First-principles data

rVV10 predicts that a nanosheet of monoclinic ordered ZrS0.5Se0.5Te (space group Pm) (4 ML) has a cleavage energy of 0.42 J m⁻².
r2SCAN+rVV10 gives orthorhombic Al2 Mo1 Ru3 (space group Cmmm) an average DOS within approximately ±0.4 eV of the Fermi level of 0.338 states/eV per atom.
LDA gives the (11-20) surface of RbCoBiCl6 (space group P312) (10.0 Å film) a magnetic moment of 0.33 Bohr magnetons per atom.
PBEsol predicts that monoclinic Bi1 In3 S6 (space group P21/m) has a bulk modulus B of 31 GPa.